Calculated properties

We ran r²SCAN+rVV10 on a free-standing (011) film of 16 cation layers cut from monoclinic (P21/c) ZrO2 (bare) (remark: this method missed its lab check) and found that its change from the bulk in the spacing between cation layers 7 and 8 (counted from the surface, mean of both faces) is 0.0 % and its change from the bulk in the spacing between cation layers 8 and 9 (counted from the surface, mean of both faces) is 0.1 %.